Computed values

## MnAl₃Sb₃Se (space group R3m, No. 160), start: HSE06
spin-polarised G₀W₀@HSE06 results
height of the lowest empty d state above the conduction band bottom from one-shot GW on top of HSE06: 0.90 eV

## Tl₂CoMnO₆ (space group P2₁/c, No. 14), start: HSE06
spin-polarised G₀W₀@HSE06 results
height of the lowest empty d state above the conduction band bottom from one-shot GW on top of HSE06: 1.27 eV